First-principles data

At the r2SCAN level, the (100) face of tetragonal Fe-Pt compound Fe₈Pt (space group I4/mmm, #139) (12.8 Å slab) shows a net magnetization of 2.5 μB per atom.

According to r2SCAN, the (001) surface of CoGaGe (space group P4/nmm) (10.9 Å film) has a net magnetization of 0.2 μB per atom.

According to HSEsol, the (010) surface of TiVO4 (space group Imm2) (9.4 Å film) has a net magnetization of 0.2 μB per atom.

According to PBEsol, the (112̄0) face of rhombohedral Sr₂FeAuO₆ (strontium iron gold oxide) (space group R3̄, #148) (11.2 Å slab) (remark: not the ground state) has a net magnetization of 0.3 μB per atom.

At the HSE06 level, the (001) face of monoclinic Co-Cu compound Co₆Cu (space group C2/m, #12) (22.0 Å slab) shows a net magnetization of 1.7 μB per atom.

According to PBEsol, monoclinic Cr5 Mg1 Se5 Te3 (space group Cm, #8) has a net magnetization of 1.1 μB per atom.

At the HSEsol level, tetragonal SrFeB (strontium iron boride) (space group P4/nmm, #129) shows a net magnetization of 0.4 μB per atom.

At the r2SCAN level, cubic Mn-Co compound Mn₃Co (space group Fm3̄m, #225) shows a net magnetization of 3.1 μB per atom.

At the PBEsol level, the (110) face of orthorhombic BaCuMnSe₃ (barium copper manganese selenide) (space group Cmcm, #63) (11.4 Å slab) shows a net magnetization of 0.7 μB per atom.

According to HSE06, the (101̄0) face of trigonal Co-Pt-Cu compound CoPtCu₄ (space group P3̄m1, #164) (6.7 Å slab) has a net magnetization of 0.3 μB per atom.

At the r2SCAN level, orthorhombic FeB (iron boride) (space group Pnma, #62) shows a net magnetization of 0.9 μB per atom. As measured, it has a saturation moment per atom of 0.56 μB (FeB type, bulk magnetic measurements).

According to HSE12s, a thin film exposing the (001) face of Fe-Pd-Au compound Fe₂Pd₈Au (slab thickness of about 12 Å, indexed in the ordered cell, Pd atoms nearest the surface replaced with Cu) has a net magnetization of 0.8 μB per atom.

According to r2SCAN+rVV10, tetragonal Mn-Hg compound Mn₂Hg₅ (space group P4/mbm, #127) has a net magnetization of 1.2 μB per atom.

According to r2SCAN, FeIr2Rh (space group Pmm2) (remark: not the ground state) has a net magnetization of 0.8 μB per atom.

According to PBEsol, the (10-10) surface of Co2Pd (space group P-62m) (11.7 Å film) has a net magnetization of 1.3 μB per atom.

At the PBEsol level, the (112̄0) face of rhombohedral MnHgTe₂ (manganese mercury telluride) (space group R3̄m, #166) (5.7 Å slab) shows a net magnetization of 0.8 μB per atom.

According to PBEsol+U, the (110) surface of Ca4FeO5 (space group I4/m) (10.4 Å film) has a net magnetization of 0.4 μB per atom.

According to r2SCAN, orthorhombic PuNiC₂ (plutonium nickel carbide) (space group Amm2, #38) has a net magnetization of 1.3 μB per atom.

According to vdW-DF-cx, a thin film exposing the (101) face of Ag-Cu compound Ag₂Cu₃ (~8 Å thick, outermost Ag replaced by Ti) has a net magnetization of 0.1 μB per atom.

At the PBEsol level, the (100) surface of CoPtCu (space group I4mm) (10.6 Å film) shows a net magnetization of 0.7 μB per atom.

At the LDA level, the (110) face of cubic Ru-Co-Ga compound RuCoGa₂ (space group Fm3̄m, #225) (6.2 Å slab) (remark: doubtful) shows a net magnetization of 0.1 μB per atom.

According to HSE06, the (100) surface of LuVO3 (space group Pnma) (8.3 Å film) has a net magnetization of 0.4 μB per atom.

At the HISS level, a nanosheet of triclinic Cl3 H1 Mn1 (space group P1̄, #2) (2-layer slab) (remark: not the ground state) shows a net magnetization of 1.0 μB per atom.

According to r2SCAN, the (110) face of tetragonal RuNbO₄ (ruthenium niobium oxide) (space group I4₁md, #109) (7.2 Å slab) has a net magnetization of 0.2 μB per atom.

At the vdW-DF-C09 level, the (100) face of tetragonal KMnTe₂ (potassium manganese telluride) (space group I4̄m2, #119) (10.7 Å slab) shows a net magnetization of 0.9 μB per atom.

According to TASK, the (111) face of cubic Cs₂OsCl₆ (cesium osmium chloride) (space group Fm3̄m, #225) (11.7 Å slab) has a net magnetization of 0.2 μB per atom.

At the PBEsol level, a thin film exposing the (101) face of Zr-Ti-Ag compound ZrTiAg (~10 Å thick, outermost Ag replaced by Li) shows a net magnetization of 0.1 μB per atom.

According to rev-vdW-DF2, the (001) surface of Co2Ge (space group P4/nmm) (17.5 Å film) has a net magnetization of 0.6 μB per atom.

At the PBEsol level, cubic K₂NaCrH₆ (potassium sodium chromium hydride) (space group Fm3̄m, #225) shows a net magnetization of 0.3 μB per atom.

At the r2SCAN+rVV10 level, the (112̄0) face of rhombohedral La₂ZnCrO₆ (lanthanum zinc chromium oxide) (space group R3̄, #148) (11.1 Å slab) shows a net magnetization of 0.2 μB per atom.

At the HSE06 level, rhombohedral CeLuGa₂O₆ (cerium lutetium gallium oxide) (space group R32, #155) shows a net magnetization of 0.1 μB per atom.

At the BEEF-vdW level, orthorhombic Ta-V-Co-Cu compound TaVCo₁₀Cu₄ (space group Cmmm, #65) (remark: doubtful) shows a net magnetization of 0.7 μB per atom.